First-principles data

## H interstitial near the SiO$_2$/GaN(1-100) interface, 3.5 Å inside a-SiO$_2$ from interface 2, coordinated by 1 O (q = +1) or 1 Si (q = -1)
TASK results
remark: one site in one model; shallow levels aren't counted; its depth differs with its charge
thermodynamically stable charge state for E$_F$ at the GaN valence band maximum: 1 e
stable defect charge state at E$_F$ = E$_C$ of GaN: -1 e